BaCu2O3 [Cmmm, no. 65] by HSE06 (remark: doubtful: differences from other cells or methods may come from unequal k-meshes, smearings or other settings) => highest Γ-point phonon frequency of the simulation cell 608.6 cm-1
Pd2AgZn [P-1, no. 2] by PET-MAD-S 1.6 (machine-learned potential) => highest Γ-point phonon frequency of the simulation cell 220.1 cm-1
InGaTe3 [Cmc21] by MACE-MPA-0+D3(BJ) (machine-learned potential) => highest Γ-point phonon frequency of the simulation cell 208.9 cm-1
Al5AgSe8 [F-43m] by HSE06 => highest Γ-point phonon frequency of the simulation cell 390.0 cm-1
zinc-blende PbTe [F-43m] by SevenNet-l3i5+D3(BJ) (machine-learned potential) => highest Γ-point phonon frequency of the simulation cell 113.3 cm-1
ordered Mo0.25W0.75O3 [Cm, no. 8] by PBE0 => highest Γ-point phonon frequency of the simulation cell 1076 cm-1
SrMg2BiSb [Cmcm] by Hartree-Fock => highest Γ-point phonon frequency of the simulation cell 304.8 cm-1
Rb2MnI4 [I4/mmm, no. 139], under biaxial strain of -2.25% in the (001) plane by r2SCAN => highest Γ-point phonon frequency of the simulation cell 167.6 cm-1, largest local magnetic moment (spin contribution) 4.538 Bohr magnetons, strain energy 3.937 meV/atom, mean in-plane stress σ∥ (positive = tensile) -0.685 GPa
Ba2SrCu6Ga3 [C2/m, no. 12] by PBEsol => highest Γ-point phonon frequency of the simulation cell 228.1 cm-1, E_mix (ref. BaCu2Ga and SrCu2Ga, both R-3m) 2.199 meV/atom
BaIn2O4 [P6_322, no. 182] by PBEsol => highest Γ-point phonon frequency of the simulation cell 812.7 cm-1
Ba2SrWO6 [C2/m] by PBEsol => highest Γ-point phonon frequency of the simulation cell 797.0 cm-1
Sb2S2Te [Cm, no. 8] by rVV10 => highest Γ-point phonon frequency of the simulation cell 234.2 cm-1